DFT-r2SCAN predicts that an O atom (bonded to 2 Ga and 1 Zn; 3.38 Å from the defect) at interstitial H (charge -1; as a hydroxyl; nearest metals Zn at 2.4 Å, Zn at 2.4 Å, Ga at 2.5 Å, In at 2.9 Å and Ga at 2.9 Å) in low-density a-InGaZnO4 model with ρ = 5.53 g·cm⁻³ (remark: not checked against measurements; a learned potential made the glass; metals trap two of the electrons, and in HSE06 such forms are almost never as stable as charge +1; includes a lasting rearrangement of the glass; without the cell's charged background, about 0.2 eV higher per unit of positive charge; with the core hole its sign may differ) has an initial-state O 1s core-level shift (CLS) from the mean O binding energy in the defect-free film of -0.29 eV and an O 1s BE shift (initial state only, same atom, defective minus pristine) of -0.45 eV.